DFT results

According to HSE06 hybrid DFT, Ag2HgSnSSe3 (Cm) has a CBM effective mass of 0.06 m₀. According to vdW-DF2, OCl2 (I4_1/amd) (under 1 GPa) has a CBM effective mass of 0.43 m₀. According to r2SCAN+D3(BJ), C16H14IN3S2 (P1) (under 6 GPa) has a CBM effective mass of 2.10 m₀. At the HSE06 hybrid DFT level, CsHgN3O6 (R3) (remark: doubtful: two programs disagree under PBEsol) shows a CBM effective mass of 0.43 m₀. According to r2SCAN meta-GGA, BaBiAsO6 (P312) has a CBM effective mass of 0.50 m₀. At the HSE06 hybrid DFT level, YHfNO2 (I212121) (at 10 GPa) shows a CBM effective mass of 0.53 m₀. At the HSE06 hybrid DFT level, KRb3Li4Te4 (I4mm) shows a CBM effective mass of 0.25 m₀. According to DFT (PBEsol), Sc6MoO12 (R-3) (remark: doubtful) has a CBM effective mass of 4.04 m₀. According to GFN1-xTB (tight binding), CuAgZnBr4 (P1) (P1-ordered, unlike-pair fraction 67%) has a CBM effective mass of 0.69 m₀. At the DFT (PBEsol) level, Ca2TeF2 (P-3m1) ((11-20)-plane biaxial strain: -1.5%) shows a CBM effective mass of 0.54 m₀. According to TPSS, AlB4N5 (I-4) (+3% strain along [001], no Poisson relaxation) has a CBM effective mass of 0.41 m₀. According to HSE06+D3, WSBr4 (P-1) has a CBM effective mass of 3.89 m₀.